near-interfacial V_O in an amorphous ZrO2/SiO2 bilayer, both layers amorphous, 0.6 Å deep in the a-ZrO2 layer measured from interface 2, bonded to 1 Si and 2 Zr by HISS (remark: one site in one model; shallow levels aren't counted; the defect moves or rebonds away from this site; includes a wider rearrangement of the stack; a lower structure may be missing) -> equilibrium trap charge state with E_F at E_v of a-ZrO2 2 e, stable charge state with the Fermi level at the conduction band minimum of a-ZrO2 -2 e